DFT results

When 3C-SiC (F-43m) with Sn on 3.7% of the C sites (1.8×10²¹ cm⁻³) (periodic array of neutral dopants, at the undoped r2SCAN lattice, no spin-orbit coupling) is calculated with LAK on r²SCAN geometries (remark: not checked against measurements; the valence band edge is ill-defined), the calculated mean energy of the lowest impurity band in the gap (above the valence band edge) is 0.43 eV, the calculated bottom of the lowest impurity band in the gap (above the valence band edge) is -0.08 eV, the calculated top of the lowest impurity band in the gap (above the valence band edge) is 1.54 eV, the filling of the lowest impurity band in the gap is 100 %, the share on Sn of the lowest impurity band in the gap is 36 % and the share on Sn's neighbors of the lowest impurity band in the gap is 24 %. We ran TASK on r²SCAN geometries on 3C-SiC:In (F-43m, [In] = 3.0×10²¹ cm⁻³, 6.25% of C sites) (neutral dopants arranged periodically, fixed undoped r2SCAN cell, without spin-orbit interaction) (remark: not checked against measurements; the valence band edge is ill-defined) and found that its calculated mean energy of the lowest impurity band in the gap (above the valence band edge) is 1.22 eV, its calculated bottom of the lowest impurity band in the gap (above the valence band edge) is 0.99 eV, its calculated top of the lowest impurity band in the gap (above the valence band edge) is 1.74 eV, its filling of the lowest impurity band in the gap is 100 %, its share on In of the lowest impurity band in the gap is 31 % and its share on In's neighbors of the lowest impurity band in the gap is 26 %. When 4H-SiC (P63mc) with Sn on 6.25% of the C sites (3.0×10²¹ cm⁻³) (periodic array of neutral dopants, site beside 4 Si (hexagonal), at the undoped r2SCAN lattice, site symmetry 3m, no spin-orbit coupling) is calculated with r2SCAN (remark: not checked against measurements; another form is close in energy, and other methods may prefer it; the doped cell is a semimetal), the calculated mean energy of the lowest impurity band in the gap (above the valence band edge) is 1.13 eV, the calculated bottom of the lowest impurity band in the gap (above the valence band edge) is 0.72 eV, the calculated top of the lowest impurity band in the gap (above the valence band edge) is 1.55 eV, the filling of the lowest impurity band in the gap is 100 %, the share on Sn of the lowest impurity band in the gap is 34 % and the share on Sn's neighbors of the lowest impurity band in the gap is 21 %. We ran HSE06 on r²SCAN geometries on β-Ga2O3:S (C2/m) with [S] = 3.2×10²¹ cm⁻³ (5.56% of the O sites) (periodic array of neutral dopants, site beside 3 Ga (1 of them tetrahedral), at the undoped r2SCAN lattice, no spin-orbit coupling) (remark: not checked against measurements; the valence band edge is ill-defined) and found that its calculated mean energy of the lowest impurity band in the gap (above the valence band edge) is 0.48 eV, its calculated bottom of the lowest impurity band in the gap (above the valence band edge) is 0.23 eV, its calculated top of the lowest impurity band in the gap (above the valence band edge) is 0.66 eV, its filling of the lowest impurity band in the gap is 100 %, its share on S of the lowest impurity band in the gap is 34 % and its share on S's neighbors of the lowest impurity band in the gap is 11 %.